Computed values

- glassy Si$_{0.49}$Al$_{0.39}$Sr$_{0.12}$O$_{1.47}$N$_{0.15}$: HSE06 hybrid DFT (remark: a learned potential made the glass) calculated gap with tail states 4.698 eV
- glassy Ge$_{34}$Si$_{23}$Se$_{43}$ (at.%): r2SCAN+rVV10 (remark: a learned potential made the glass; its conductivities tend to be high) Cahill-Pohl minimum thermal conductivity at 300 K 0.44 W/(m K), Cahill-Pohl minimum thermal conductivity at high temperature 0.45 W/(m K), longitudinal speed of sound 3.35 km/s, transverse speed of sound 1.92 km/s
- amorphous Zn51Ga49 oxide: r2SCAN+rVV10 (remark: a learned potential made the glass) electronic dielectric constant 3.79, static dielectric constant 13.0
- glassy (Ta$_2$O$_5$)$_{0.412}$(TiO$_2$)$_{0.529}$(Nb$_2$O$_5$)$_{0.059}$: r2SCAN meta-GGA (remark: a learned potential made the glass) static dielectric constant 22.570
- glassy (SiO$_2$)$_{0.79}$(MgO)$_{0.11}$(TiO$_2$)$_{0.1}$: a learned potential density 2.317 g/cm³, number density 67.337 atoms/nm³, mean coordination of the cations 4.107
- glassy ZrO$_2$–SiO$_2$ (51 mol% ZrO$_2$, 49 mol% SiO$_2$): r2SCAN+rVV10 (remark: a learned potential made the glass; this method failed its lab check; its conductivities tend to be low) Allen-Feldman thermal conductivity (600 K) 0.954 W/(m K)
- glassy Sb$_{20}$Te$_{66}$Se$_{14}$ (at.%): r2SCAN+rVV10 (remark: a learned potential made the glass; this method failed its lab check; its conductivities tend to be low) Allen-Feldman thermal conductivity (600 K) 0.153 W/(m K)
- amorphous Ni48B29P23: r2SCAN meta-GGA (remark: a learned potential made the glass) density 6.06 g/cm³
- glassy Al$_{42.86}$O$_{42.86}$N$_{14.29}$, C-for-Al substitution (CAl), average over sites: r2SCAN meta-GGA (remark: the same calculation in HSE06 failed its lab check in oxides; a learned potential made the glass) transition level above valence band (+1/0) 2.83 eV, transition level above valence band (0/-1) 1.76 eV, transition level above valence band (+1/-1) 2.29 eV
- glassy (PbO)$_{0.571}$(Bi$_2$O$_3$)$_{0.242}$(WO$_3$)$_{0.186}$: r2SCAN+rVV10 (remark: a learned potential made the glass) electronic dielectric constant 5.00, static dielectric constant 24.2
- glassy Ge$_{20}$Si$_{15}$As$_{17}$S$_{48}$ (at.%): r2SCAN meta-GGA (remark: a learned potential made the glass) static dielectric constant 9.825
- amorphous Sn77W14Ge9 oxide: r2SCAN+rVV10 (remark: a learned potential made the glass) density 6.363 g/cm³, Young's modulus 103.000 GPa, mean coordination of the cations 5.674, mean bond length 2.019 Å, formation energy -1.797 eV/atom
- glassy (La$_2$O$_3$)$_{0.538}$(Ta$_2$O$_5$)$_{0.349}$(BaO)$_{0.113}$: r2SCAN with HSE06's shift (remark: a learned potential made the glass) calculated Tauc gap 5.111 eV, refractive index at 633 nm 2.062
- glassy (ZrO$_2$)$_{0.414}$(La$_2$O$_3$)$_{0.149}$(SiO$_2$)$_{0.299}$(HfO$_2$)$_{0.138}$: r2SCAN+rVV10 (remark: a learned potential made the glass; this method failed its lab check; its conductivities tend to be low) Allen-Feldman thermal conductivity (600 K) 0.886 W/(m K)
- amorphous Si60Al40 oxynitride with 31% N: r2SCAN+rVV10 (remark: a learned potential made the glass) electronic dielectric constant 2.96, static dielectric constant 6.81
- amorphous Hf51Ti27Si22 oxide: r2SCAN+rVV10 (remark: a learned potential made the glass) Cahill-Pohl minimum thermal conductivity at 300 K 0.97 W/(m K), Cahill-Pohl minimum thermal conductivity at high temperature 1.1 W/(m K), longitudinal speed of sound 5.01 km/s, transverse speed of sound 2.69 km/s